DFT results

* bare monoclinic HfO2(-111), band of the skeletal bend at N bonded to two C and two Hf (mixed with the antisymmetric Hf-N stretch of N bonded to two C and two Hf; skeletal bend at Hf bonded to N and six O; the lower in wavenumber of 2 such; one mode per cell) at the reacting site after the step SiMe3(NMe2) → SiMe3* + NMe2*, 1.3 nm² cell: PBEsol (remark: not checked against measurements; the product may have lower forms; less sure, as it couples to atoms that were held) infrared intensity (per cell, field normal to the surface) 4.3 km/mol
* α-cristobalite SiO2(101) surface with 4.9 single silanol groups per nm², band of the O-H stretch of OH bonded to Si (2 modes per cell) at the reacting site before the step O-H* + RuCp2 → O-Ru(C5H5)* + CpH, in-plane cell area of 1.6 nm²: rev-vdW-DF2 (remark: not checked against measurements) infrared intensity (per cell, field normal to the surface) 6.0 km/mol